[HSE06 hybrid DFT] monoclinic HfO2 (space group P21/c), Cr on Hf's site, charge -2, spin 2, about C1 symmetry: net spin on all the Cr atoms = 3.71 electrons, net spin on all the Hf atoms = 0.04 electrons, net spin on all the O atoms = 0.24 electrons
[r²SCAN+rVV10] a-Si₃N₄ with 4.3 NH₂/nm² and 4.3 NH/nm², reaction MoCl5 → MoCl5* (in which the surface's Si-N bond parts), lateral cell area: 1.16 nm² (remark: not checked against measurements; its edge-sharing tetrahedra may be unusually reactive; one patch of a glass that a learned potential made; the slab has a lower form): reaction energy (from the separated reactants to the adsorbed products) = -1.59 eV
[HSE06 (relaxed in HSE06)] substitutional nitrogen impurity (N_O) in amorphous In-Ga-Zn-O of composition In:Ga:Zn = 4:2:3, O site, first coordination shell in the undefected structure: 3 In at 2.07, 2.10, 2.17 Å (remark: a learned potential made the glass; not checked against measurements, and a related check on crystals missed; one site in one model): transition level below conduction band (+1/0) = 0.62 eV, transition level below conduction band (0/-1) = 0.36 eV, transition level above valence band (+1/-1) = 1.78 eV, transition level above valence band (+1/0) = 1.64 eV, transition level above valence band (0/-1) = 1.91 eV
[ωB97X-D3(BJ)] gaseous ScH(NHMe)2, name: hydridobis(methylamido)scandium: Hirshfeld charge on the Sc atom = 0.69 e, Hirshfeld charge on the lone H on the central Sc = -0.26 e, Hirshfeld charge on each methylamido ligand = -0.21 e
[ωB97X-D3(BJ)] gaseous MeNHNH2⁺, doublet, cation of: methylhydrazine: Hirshfeld charge on the CH3 group = 0.29 e, Hirshfeld charge on the NH group = 0.27 e, Hirshfeld charge on the NH2 group = 0.44 e, Hirshfeld spin population on the CH3 group = 0.07, Hirshfeld spin population on the NH group = 0.49, Hirshfeld spin population on the NH2 group = 0.44
[RPBE//rev-vdW-DF2] elementary step cyclo[CCCH₂CHCCHCH₂CH]* → cyclo[CCCH₂CHCCCH₂CH]* + H* on the Ir(111) surface: activation barrier from the adsorbed reactant = 0.68 eV
[r²SCAN+rVV10] alpha-GeTe (space group R3m), Mn on Ge's site: Bader charge of the Mn atom (defect charge 0) = 0.98 e
[TASK on r²SCAN geometries] InGaZnO₄:Sb (R3m, 25% substitution on the In site, [Sb] = 3.1×10²¹ cm⁻³), non-SOC calculation, crystal with distinct Ga and Zn layers, ordered array of charge-neutral dopants, undoped lattice constants from r2SCAN (remark: not checked against measurements): calculated mean energy of the impurity band in the gap (above the valence band edge) = 1.73 eV, calculated bottom of the impurity band in the gap (above the valence band edge) = 1.00 eV, calculated top of the impurity band in the gap (above the valence band edge) = 1.98 eV, filling of the impurity band in the gap = 100 %, share on Sb of the impurity band in the gap = 33 %, share on Sb's neighbors of the impurity band in the gap = 57 %
[a collision-limit estimate on ωB97M-V//PBE0-D3(BJ) with Lindemann falloff] the gas-phase reaction CH2CHNH2 → CH2CHNH + H (remark: not checked against measurements): log10 of an upper bound on the rate constant in s⁻¹ (300 °C, in 100 Pa of N2) = -17.5
[B3LYP-D4/C-PCM with 12 explicit outer waters] water-solvated [NiCl₃(H₂O)₃] complex, doublet state, octahedral geometry (remark: spin-contaminated): mean bond length from Ni to Cl = 2.265 Å, mean bond length from Ni to water = 2.085 Å, number of hydrogen bonds donated to the outer waters = 5, number of hydrogen bonds accepted from the outer waters = 3
[rev-vdW-DF2] L12 Al₃Sc (space group Pm3̄m, no. 221): harmonic enthalpy of formation at 298 K = -0.477 eV/atom
[r²SCAN+rVV10] 5-cation-layer CeO₂(111) slab (fluorite, Fm-3m) in vacuum, H₂O uptake: 3 per 51 Å² per face (remark: not checked against measurements): surface stress along the cell's 7.67 Å edge (positive if tensile) = 1.10 N/m, surface stress perpendicular to the cell's 7.67 Å edge (positive if tensile) = 1.13 N/m, magnitude of the shear surface stress along the cell's 7.67 Å edge = 0.18 N/m